Simulation summary

Compound	Functional	Specific interface energy γ_i [J m⁻²]
palladium antimonide on top of 6H-SiC (000-1)	DFT-r2SCAN	1.34
Ni2B on AlGaN2(10-10)	DFT-r2SCAN	1.74
yttrium monosilicide on top of silicon (100)	DFT-r2SCAN	0.92
In on AlSb(110)	DFT-r2SCAN	0.26